[r²SCAN] ZnNi4O8 (01-15) (R-3m): surface energy = 1.04 J/m²
[r2SCAN+rVV10] Cs2Sc4O7 (11-22) (P-31m): surface energy = 0.90 J/m²
[r²SCAN] Sc7ZrV7O28(CO4) (Fmm2), (101) surface: surface energy = 0.89 J/m²
[r²SCAN] Ta3SiC (131) (Cmcm): surface energy = 2.46 J/m²
[r2SCAN+rVV10] CsTiTe2 (10-14) (R-3m): surface energy = 0.26 J/m²
[r²SCAN] Lu7SnW11SbO48 (P1), (010) surface: surface energy = 0.46 J/m²
[r²SCAN] PrScO3 (121) (Pnma): surface energy = 1.33 J/m²
[r²SCAN] Mn2FeRh4Sb (100) (P4/mmm): surface energy = 1.66 J/m²
[r²SCAN] Na15CuSi16O16N16 (010) (P1): surface energy = 0.47 J/m²
[r²SCAN] BaMgO2 (10-10) (P3_121): surface energy = 1.05 J/m²
[r²SCAN] YbTi8O6 (001) (P2/m): surface energy = 1.15 J/m²
[r²SCAN] LaPt3Au2 (R3m), (0001) surface: surface energy = 1.23 J/m²
[r²SCAN] infinite-layer CaCuO2 (101): surface energy = 1.19 J/m²
[r²SCAN] LiMgOF (110) (P4/mmm): surface energy = 0.90 J/m²
[r²SCAN] ThSiS4 (100) (I4_1/amd): surface energy = 0.31 J/m²
[r²SCAN] BaAu3Ga4 (P4/mmm), (111) surface: surface energy = 0.72 J/m²
[r²SCAN] DyCuO2 (P63/mmc), (21-30) surface: surface energy = 1.07 J/m²
[r²SCAN] Zn2Ga2S5 (C2), (301) surface: surface energy = 0.48 J/m²
[r2SCAN+rVV10] NiRu8Zn7Sb8 (331) (Fm-3m), non-spin-polarized: surface energy = 1.64 J/m²
[r²SCAN] KAgGaAlO4 (010) (Pc): surface energy = 0.98 J/m²
[GGA-PBEsol] VMo (310) (Pm-3m): surface energy = 3.34 J/m²
[r2SCAN+rVV10] LiLu2CuSe4 (Pm), (101) surface: surface energy = 0.56 J/m²
[r2SCAN+U+rVV10] RbCu3O4 (001) (P4/mmm): surface energy = 0.37 J/m²
[r²SCAN] KHf2TiN4 (0001) (R3m): surface energy = 0.57 J/m²
[r²SCAN] LaNiGa2 (111) (Cmcm), non-spin-polarized: surface energy = 1.23 J/m²
[r²SCAN] LuNi (Cmcm), (111) surface, no spin: surface energy = 1.35 J/m²
[r²SCAN] ZnZrO3 (R-3), (0001) surface: surface energy = 0.58 J/m²
[r²SCAN] Ca7PbCu8O16 (211) (P4/mmm): surface energy = 1.18 J/m²
[GGA-PBEsol] fluorite-type NiSi2 (331), non-spin-polarized: surface energy = 1.35 J/m²
[r²SCAN] Ag3GeO4 (100) (P-43n): surface energy = 0.60 J/m²
[r²SCAN] WMo6Be6B8 (11-21) (P6_3/m): surface energy = 2.56 J/m²
[r²SCAN] VW (310) (Pm-3m): surface energy = 3.49 J/m²